Computed values

one Br atom on suspended monolayer hexagonal BN with a tetravacancy of one N and its three bonded neighbours was studied in r2SCAN+rVV10 (remark: barely checked against measurements; bonds of the sheet break open), where its energy relative to ½ Br2 (at its deepest site) equals -2.09 eV and its energy relative to an adatom on the pristine sheet (at its deepest site) equals -2.73 eV.